Simulation summary

At the r2SCAN+rVV10 level, Na2ZrBr6 (P-31m) shows an electron DOS mass m_de of 11 mₑ, an effective conduction band density of states (300 K) of 9.2e+20 per cm³, an energy distance from the lowest conduction band to the next of 0.00 eV, a hole eff. mass of 1.2 mₑ, a density-of-states mass m_d* for holes of 2.2 mₑ and a valence band effective density of states N_v at 300 K of 8.1e+19 per cm³.